DFT results

formula & system & functional & remark & formation energy E$_f$ [eV] \\
\hline
rutile TaO$_2$ & point defect Va$_{\mathrm{Ta}}^{×}$, tantalum-rich environment & DFT (r2SCAN) & Another defect let the crystal relax to a form that is 11 meV per atom lower, so the crystal is unstable at 0 K, and these numbers are for the undistorted form & -0.1 \\